Computed values

amorphous phase of GeSe2, reaction Ge-Se + HCl → Ge-Cl + H-Se of one molecule with one Ge-Se bond, product of attack on Ge with 3 Se ligands, at one bond of length 2.5 Å selected for a low TS, leaving Se attached to 2 Ge at 93° relative to the bond by r2SCAN+rVV10 (remark: a learned potential made the glass) => distance from the attacked Ge to the leaving Se 3.42 Å, distance from the attacked Ge to the molecule's Cl 2.31 Å, distance from the molecule's Cl to the transferred H 2.24 Å, distance from the leaving Se to the transferred H 1.49 Å